## Pt5PdGe2Si in Amm2
DFT (r2SCAN) results
volume: 15.1 Å³/atom

## ordered Rb0.5K0.5Au(110) surface in Amm2, film thickness 10.0 Å
DFT (r2SCAN) results
mean distance to the nearest neighbour: 3.139 Å
distance between the film's outermost nuclei: 8.663 Å
shortest distance between two atoms: 2.892 Å

## SnGe3 in Imm2, (010) surface, 6.8 Å film, hydrogen-capped
HISS results
remark: doubtful: this k-mesh is coarse for a metal
ionization energy: 4.87 eV

## scheelite-type strontium molybdate in I41/a, Mo-site Ag (Ag_{Mo}), 1 of 4 replaced
hybrid DFT (HSE06) results
remark: doubtful
calculated widest gap near the Fermi level: 1.572 eV

## Ba2SbSnP(100) surface in P21/m, film thickness 7.4 Å
hybrid DFT (HSE06) results
mean distance to the nearest neighbour: 2.882 Å
distance between the film's outermost nuclei: 4.825 Å
shortest distance between two atoms: 2.577 Å

## Bi2Sb2S3Te3, neutral vacancy on the Bi sublattice (V_{Bi}) in a sheet, supercell size: 20 atoms
DFT (r2SCAN) results
remark: doubtful
work function: 5.51 eV

## ordered Ta0.6Nb0.4N in P-6m2, neutral antisite Ta on the Nb sublattice (Ta_{Nb}), 40 atoms per supercell, pure elements as reference
vdW-DF results
remark: doubtful: it includes the strain energy of another functional's geometry
defect formation energy: -0.01 eV

## Y3Sc2InN6 in P2/m, N-site S (S_{N}) (next to 2 Sc and 4 Y), 1 of 12 replaced
TASK results
calculated widest gap near the Fermi level: 1.142 eV
calculated gap between filled and empty levels: 0.000 eV